Relaxed structures from a DFT study of (CH3)2NNH2 adsorbed on Ru(0001) precovered with 9.8 O per nm²

They can include metastable forms and reference structures, such as a clean host or a free molecule. Learned potentials proposed many of the starting structures, and made any amorphous part.

A slab (C2H8N2O10Ru64), relaxed in rev-vdW-DF2 with the first 32 atoms held:
86
Lattice="10.8425 0 0 -5.4212 9.3898 0 0 0 25" pbc="T T F"
Ru 0 1.565 6
Ru 2.711 1.565 6
Ru 5.421 1.565 6
Ru 8.132 1.565 6
Ru -1.355 3.912 6
Ru 1.355 3.912 6
Ru 4.066 3.912 6
Ru 6.777 3.912 6
Ru -2.711 6.26 6
Ru 0 6.26 6
Ru 2.711 6.26 6
Ru 5.421 6.26 6
Ru -4.066 8.607 6
Ru -1.355 8.607 6
Ru 1.355 8.607 6
Ru 4.066 8.607 6
Ru 1.355 0.783 8.138
Ru 4.066 0.783 8.138
Ru 6.777 0.783 8.138
Ru 9.487 0.783 8.138
Ru 0 3.13 8.138
Ru 2.711 3.13 8.138
Ru 5.421 3.13 8.138
Ru 8.132 3.13 8.138
Ru -1.355 5.477 8.138
Ru 1.355 5.477 8.138
Ru 4.066 5.477 8.138
Ru 6.777 5.477 8.138
Ru -2.711 7.825 8.138
Ru 0 7.825 8.138
Ru 2.711 7.825 8.138
Ru 5.421 7.825 8.138
Ru 2.704 1.573 10.244
Ru 5.424 1.582 10.243
Ru 1.373 3.924 10.227
Ru 6.757 3.924 10.229
Ru -2.724 6.249 10.243
Ru 0.008 6.257 10.238
Ru -4.077 8.609 10.245
Ru 1.362 8.602 10.238
Ru 4.065 8.586 10.227
Ru 0.011 1.559 10.303
Ru 8.125 1.562 10.301
Ru -1.356 3.92 10.301
Ru 4.067 3.899 10.312
Ru 2.701 6.266 10.309
Ru 5.434 6.266 10.312
Ru -1.359 8.609 10.341
Ru 1.385 0.765 12.405
Ru 4.064 0.793 12.412
Ru 6.745 0.764 12.394
Ru 2.699 3.143 12.403
Ru 5.432 3.148 12.407
Ru 8.224 3.077 12.45
Ru -1.355 5.514 12.394
Ru 1.351 5.464 12.386
Ru 4.061 5.48 12.429
Ru 6.766 5.459 12.406
Ru -2.721 7.821 12.412
Ru 0.006 7.822 12.404
Ru 2.72 7.835 12.386
Ru 5.403 7.828 12.404
Ru 9.49 0.876 12.457
Ru -0.079 3.081 12.457
O 6.816 3.89 13.644
O 2.716 1.582 13.665
O 5.421 1.578 13.658
O 1.354 3.919 13.658
O -2.722 6.253 13.658
O 0.016 6.257 13.657
O -4.078 8.594 13.665
O 1.365 8.595 13.658
O 4.06 8.606 13.658
O -1.352 2.345 13.847
N 3.66 5.704 14.67
H 2.724 5.278 14.756
H 3.531 6.723 14.755
H 5.116 3.375 15.264
H 6.407 5.678 15.254
N 4.382 5.302 15.834
H 3.43 3.432 15.878
H 5.482 7.089 15.865
C 4.438 3.859 15.989
C 5.644 6.008 15.98
H 4.8 3.646 17.004
H 6.018 5.814 16.994

A slab (C2H8N2O10Ru64), relaxed in rev-vdW-DF2 with the first 32 atoms held:
86
Lattice="10.8425 0 0 -5.4212 9.3898 0 0 0 25" pbc="T T F"
Ru 0 1.565 6
Ru 2.711 1.565 6
Ru 5.421 1.565 6
Ru 8.132 1.565 6
Ru -1.355 3.912 6
Ru 1.355 3.912 6
Ru 4.066 3.912 6
Ru 6.777 3.912 6
Ru -2.711 6.26 6
Ru 0 6.26 6
Ru 2.711 6.26 6
Ru 5.421 6.26 6
Ru -4.066 8.607 6
Ru -1.355 8.607 6
Ru 1.355 8.607 6
Ru 4.066 8.607 6
Ru 1.355 0.783 8.138
Ru 4.066 0.783 8.138
Ru 6.777 0.783 8.138
Ru 9.487 0.783 8.138
Ru 0 3.13 8.138
Ru 2.711 3.13 8.138
Ru 5.421 3.13 8.138
Ru 8.132 3.13 8.138
Ru -1.355 5.477 8.138
Ru 1.355 5.477 8.138
Ru 4.066 5.477 8.138
Ru 6.777 5.477 8.138
Ru -2.711 7.825 8.138
Ru 0 7.825 8.138
Ru 2.711 7.825 8.138
Ru 5.421 7.825 8.138
Ru -0.01 1.577 10.248
Ru 4.083 3.921 10.247
Ru 2.711 1.561 10.265
Ru 5.44 1.571 10.257
Ru 8.124 1.553 10.263
Ru -1.343 3.928 10.271
Ru 1.328 3.914 10.304
Ru 6.756 3.911 10.297
Ru -2.709 6.241 10.252
Ru 5.409 6.246 10.28
Ru -0.027 6.256 10.266
Ru 2.721 6.259 10.251
Ru -4.059 8.615 10.265
Ru -1.359 8.602 10.278
Ru 1.364 8.624 10.274
Ru 4.052 8.622 10.303
Ru 6.734 5.48 12.349
Ru 3.976 0.724 12.413
Ru 1.445 0.759 12.391
Ru 9.491 0.758 12.409
Ru 0.067 3.117 12.443
Ru 8.112 3.133 12.425
Ru 2.688 3.16 12.355
Ru 5.418 3.166 12.43
Ru 1.314 5.453 12.414
Ru 4.113 5.47 12.405
Ru 0.001 7.819 12.43
Ru 2.751 7.837 12.428
Ru 5.401 7.825 12.37
Ru -2.729 7.921 12.408
Ru 6.776 0.784 12.469
Ru -1.371 5.492 12.483
O 0.083 1.482 13.645
O 5.34 1.571 13.62
O -1.349 3.888 13.648
O 2.745 6.225 13.603
O -2.87 6.311 13.639
O 8.152 1.57 13.672
O 4.011 3.898 13.66
O -0.006 6.278 13.69
O 1.365 8.594 13.662
O -2.746 9.384 13.82
N 5.599 8.008 14.548
H -4.899 8.967 14.716
H 6.352 7.371 14.86
H 4.677 5.72 15.334
N 4.399 7.803 15.318
H 9.453 0.47 15.555
C 4.463 6.539 16.034
C 4.101 8.95 16.165
H 3.481 6.348 16.483
H 3.12 8.779 16.627
H 5.235 6.554 16.833
H 4.861 9.093 16.963

A slab (C2H8N2O10Ru64), relaxed in rev-vdW-DF2 with the first 32 atoms held:
86
Lattice="10.8425 0 0 -5.4212 9.3898 0 0 0 25" pbc="T T F"
Ru 0 1.565 6
Ru 2.711 1.565 6
Ru 5.421 1.565 6
Ru 8.132 1.565 6
Ru -1.355 3.912 6
Ru 1.355 3.912 6
Ru 4.066 3.912 6
Ru 6.777 3.912 6
Ru -2.711 6.26 6
Ru 0 6.26 6
Ru 2.711 6.26 6
Ru 5.421 6.26 6
Ru -4.066 8.607 6
Ru -1.355 8.607 6
Ru 1.355 8.607 6
Ru 4.066 8.607 6
Ru 1.355 0.783 8.138
Ru 4.066 0.783 8.138
Ru 6.777 0.783 8.138
Ru 9.487 0.783 8.138
Ru 0 3.13 8.138
Ru 2.711 3.13 8.138
Ru 5.421 3.13 8.138
Ru 8.132 3.13 8.138
Ru -1.355 5.477 8.138
Ru 1.355 5.477 8.138
Ru 4.066 5.477 8.138
Ru 6.777 5.477 8.138
Ru -2.711 7.825 8.138
Ru 0 7.825 8.138
Ru 2.711 7.825 8.138
Ru 5.421 7.825 8.138
Ru -0.01 1.575 10.245
Ru -2.711 6.249 10.248
Ru 2.72 6.267 10.241
Ru 2.707 1.555 10.254
Ru 5.441 1.58 10.275
Ru 8.13 1.558 10.282
Ru -1.348 3.914 10.274
Ru 1.328 3.899 10.279
Ru 4.089 3.91 10.258
Ru 6.763 3.919 10.282
Ru 5.421 6.245 10.308
Ru -0.027 6.253 10.283
Ru -4.061 8.607 10.266
Ru -1.369 8.61 10.26
Ru 1.368 8.619 10.267
Ru 4.048 8.616 10.309
Ru 2.687 3.143 12.334
Ru 1.299 5.445 12.346
Ru -0.004 7.799 12.339
Ru 3.973 0.731 12.407
Ru 1.438 0.751 12.383
Ru 9.484 0.756 12.418
Ru 0.069 3.153 12.437
Ru -1.3 5.524 12.436
Ru 4.067 5.482 12.405
Ru 6.75 5.49 12.423
Ru 2.729 7.824 12.43
Ru 5.408 7.823 12.383
Ru -2.702 7.918 12.391
Ru 6.786 0.758 12.488
Ru 8.126 3.129 12.533
Ru 5.407 3.152 12.49
O 0.084 1.5 13.636
O 5.324 1.508 13.634
O 2.642 6.205 13.597
O -2.722 6.363 13.631
O 8.181 1.489 13.728
O 3.945 3.904 13.651
O -1.239 3.979 13.679
O 6.735 3.995 13.734
O 1.29 8.505 13.653
O -2.743 9.379 13.813
N 5.613 8.03 14.551
H -5.057 9.035 14.713
H 6.466 7.532 14.86
H 5.054 5.608 15.253
N 4.47 7.624 15.323
H 9.214 0.202 15.615
C 4.726 6.357 15.987
C 4.01 8.689 16.204
H 3.788 6.004 16.433
H 3.074 8.358 16.67
H 5.499 6.451 16.781
H 4.748 8.93 16.998

A slab (C2H8N2O10Ru64), relaxed in rev-vdW-DF2 with the first 32 atoms held:
86
Lattice="10.8425 0 0 -5.4212 9.3898 0 0 0 25" pbc="T T F"
Ru 0 1.565 6
Ru 2.711 1.565 6
Ru 5.421 1.565 6
Ru 8.132 1.565 6
Ru -1.355 3.912 6
Ru 1.355 3.912 6
Ru 4.066 3.912 6
Ru 6.777 3.912 6
Ru -2.711 6.26 6
Ru 0 6.26 6
Ru 2.711 6.26 6
Ru 5.421 6.26 6
Ru -4.066 8.607 6
Ru -1.355 8.607 6
Ru 1.355 8.607 6
Ru 4.066 8.607 6
Ru 1.355 0.783 8.138
Ru 4.066 0.783 8.138
Ru 6.777 0.783 8.138
Ru 9.487 0.783 8.138
Ru 0 3.13 8.138
Ru 2.711 3.13 8.138
Ru 5.421 3.13 8.138
Ru 8.132 3.13 8.138
Ru -1.355 5.477 8.138
Ru 1.355 5.477 8.138
Ru 4.066 5.477 8.138
Ru 6.777 5.477 8.138
Ru -2.711 7.825 8.138
Ru 0 7.825 8.138
Ru 2.711 7.825 8.138
Ru 5.421 7.825 8.138
Ru 0.02 1.575 10.25
Ru -1.338 3.909 10.237
Ru 1.355 8.61 10.237
Ru 4.079 8.61 10.248
Ru 2.697 1.556 10.261
Ru 5.405 1.577 10.263
Ru 8.126 1.568 10.291
Ru 1.344 3.917 10.311
Ru 4.073 3.916 10.271
Ru 6.749 3.912 10.29
Ru -0.003 6.246 10.266
Ru 2.712 6.242 10.267
Ru -2.709 6.264 10.258
Ru 5.412 6.253 10.26
Ru -4.058 8.627 10.258
Ru -1.361 8.615 10.303
Ru 0.016 7.777 12.344
Ru 2.729 7.905 12.281
Ru 4.074 0.745 12.416
Ru 6.85 0.705 12.41
Ru 9.398 0.726 12.423
Ru -0.001 3.131 12.396
Ru 8.099 3.13 12.41
Ru 2.679 3.163 12.426
Ru -1.332 5.498 12.374
Ru 1.351 5.517 12.394
Ru 4.019 5.519 12.416
Ru -2.659 7.822 12.415
Ru 5.404 7.799 12.397
Ru 1.347 0.783 12.464
Ru 5.441 3.112 12.518
Ru 6.77 5.471 12.552
O -0.079 1.56 13.637
O -1.329 3.919 13.609
O -4.059 8.578 13.634
O 5.474 1.413 13.659
O 2.723 1.58 13.662
O 6.816 3.848 13.744
O 3.961 3.981 13.677
O -2.563 6.323 13.702
O 5.292 6.325 13.707
O 2.683 9.281 13.808
N 0.412 7.46 14.47
N 1.135 6.171 14.658
H 3.026 7.151 14.823
H 1.012 8.23 14.811
H -0.459 7.437 15.018
H -0.707 5.217 15.151
H 2.965 5.467 15.405
C 2.42 6.418 15.364
H 0.766 4.293 15.521
C 0.316 5.293 15.53
H 2.216 6.782 16.387
H 0.315 5.694 16.559
